harmonic transition-state theory on r2SCAN+rVV10//rev-vdW-DF2 predicts that the reaction Rh(Cp)* + O* → Rh(cyclo[CCHCHCHCH])* + OH* on Rh(100) (remark: the same calculation in rev-vdW-DF2 missed its lab check on barriers) has a log10 of the site-normalized forward rate constant in s⁻¹ at unit coverages, 200 °C of -2.2, a log10 of the site-normalized forward rate constant in s⁻¹ at unit coverages, 300 °C of 0.2 and a log10 of the site-normalized forward rate constant in s⁻¹ at unit coverages, 400 °C of 2.0.